TiPd2Ag4 (space group C2/m), at 10 GPa by r²SCAN => calculated band gap 0.00 eV
intermetallic RhGa2Al6 (space group P-62m) by HSE06 => calculated band gap 0.00 eV
HfNbSe3Te (space group Pm) by HSE06 => calculated band gap 0.00 eV
C8H7BrO2 (space group P-1), at 2 GPa by GAM => calculated band gap 2.15 eV
tetragonal AgGaS2 by HSE06 (remark: doubtful: two programs disagree under PBEsol) => calculated band gap 2.27 eV [lab value: band gap = 2.62 eV (298 K)]
Mg3ZnV2O8 (space group R-3m), +2.4% uniaxial strain along [0001], other dimensions held by PBEsol+DMFT => calculated band gap 0.48 eV
Y4SeO2 (space group R-3m), +1% biaxial strain parallel to (11-20), zero out-of-plane strain by HSE06 => calculated band gap 0.00 eV
rubidium sodium molybdenum fluoride (RbNaMoF6) (space group P312) by PBEsol => calculated band gap 0.00 eV
BaPbNCl (space group Pmm2), at 1.5 GPa by HSE06 => calculated band gap 0.00 eV
SrMoS4 (space group I41/amd) by B3PW91 => calculated band gap 2.26 eV
calcium gold cadmium antimonide (Ca3Au2Cd2Sb4) (space group P-3m1) by PBEsol => calculated band gap 0.00 eV
Pt2MoTeSe5 (space group Cm) by WC => calculated band gap 0.00 eV
ZrSnSi2O8 (space group I-4) by HSE06 => calculated band gap 4.82 eV
Zn6S2SeTe3 (space group P3m1) by HSE06 => calculated band gap 1.29 eV
potassium lanthanum tin oxide (KLaSn2O6) (space group I-42m) by r2SCAN+rVV10 => calculated band gap 2.41 eV
Cs2CuBrCl6 (space group I4/mmm), strained +3% in shear between [001] and [100] by HLE17 => calculated band gap 0.70 eV
intermetallic Fe2Pd2Ni3 (space group C2/m), +1.6% biaxial strain parallel to (001), zero out-of-plane strain by PBEsol => calculated band gap 0.00 eV
BF2 (space group P21/c), at 2 GPa by HSE06+D3 => calculated band gap 6.79 eV
intermetallic Mn4Ni5 (space group I4/mmm) by HISS (remark: not the ground state) => calculated band gap 0.00 eV
K2HfClBr5 (space group I4mm), on the lattice of Rb2HfClBr5 by HSE06 => calculated band gap 4.41 eV
C11H17NO3 (space group P1), +0.75% axial strain in the [001] direction by DD-r2SCANH => calculated band gap 7.77 eV
intermetallic Y2Ag2MgGa2 (space group P-1), atomic ordering with C2/m symmetry by TASK => calculated band gap 0.00 eV
BI3 (space group P63/m), at 4 GPa by r2SCAN+D3(BJ) => calculated band gap 2.45 eV
Ca5B3O9F (space group Cm), strained +2.25% in shear between [100] and [010] by HSE06 => calculated band gap 6.02 eV
intermetallic Hf2Pd3Au4 (space group C2/m), +1.6% axial strain in the [010] direction by HSE06 => calculated band gap 0.00 eV
beryllium cadmium mercury selenide (BeCdHgSe3) (space group P3m1), (0001) biaxial strain, ε = +1% by PBEsol => calculated band gap 0.29 eV
C4H6Cl10Si4 (space group P-1) by LDA => calculated band gap 4.83 eV
intermetallic Li2PdAl (space group F-43m) by r²SCAN => calculated band gap 0.00 eV
RbNa2P (space group Pmmn), on the lattice of CsNa2P by PBEsol (remark: doubtful: the gap is so narrow that the bands may be crossed or inverted) => calculated band gap 0.07 eV
ordered Zr0.75Hf0.25Se0.5Te1.5 (space group P2/m), (010) biaxial strain, ε = -2.4% by HSE06 => calculated band gap 0.00 eV
intermetallic PtRhCo8 (space group P4/m), +3% biaxial strain parallel to (001), zero out-of-plane strain by PBEsol+DMFT => calculated band gap 0.00 eV
AsS2 (space group R-3m) by r2SCAN+D3(BJ) => calculated band gap 0.00 eV